Cs2ThPbSeS3 (Pm) by SG4 => m_e* 0.67 mₑ
Na2LiAgAu2C6 (C2) by r2SCAN => average volume per atom 19.4 Å³/atom
ordered InAs0.25Sb0.75 (I-42m) by PET-OMat-S (machine-learned potential) => average volume per atom 34.7 Å³/atom
ordered BaZn2Al0.5Ga0.5Ge (Amm2) by BEEF-vdW => N(E) within ~0.2 eV of E_F 0.374 states/eV per atom
HfPdCuSi2 (I-4m2) by AM05 => N(E) within ~0.2 eV of E_F 0.266 states/eV per atom
CsAg2Cl3 (Immm) by GAM => formation energy from the elements -1.11 eV atom⁻¹
VFeF6 (R-3), biaxial ε_∥ = -2%, (0001) plane by MS-PBEl => N(E) within ~0.2 eV of E_F 0.663 states/eV per atom, spin polarization ratio near the Fermi energy -100 %, largest single-site spin moment (m_max) 4.076 μ_B
Al4PAs2Sb (I-42m) by WC => hole conductivity effective mass (directional harmonic mean) 0.264 mₑ
Mn2Cd2SSe3 (R3m) by PBEsol (remark: not the ground state) => formation energy from the elements -0.37 eV atom⁻¹
TiZn3 (P6_3/mmc) by HSE06 => N(E) within ~0.2 eV of E_F 0.334 states/eV per atom
FeCo3Ni2 (P2/m) by PBEsol => N(E) within ~0.2 eV of E_F 1.058 states/eV per atom, spin polarization ratio near the Fermi energy -68.02 %, Hill shear modulus 103.3 GPa, isotropic Young's modulus in the Voigt–Reuss–Hill (VRH) scheme 269.3 GPa, largest single-site spin moment (m_max) 2.480 μ_B, polycrystalline Poisson's ratio ν (Hill average) 0.304
Zn2Al3 (R-3m) by SevenNet-0 (machine-learned potential) => average volume per atom 16.2 Å³/atom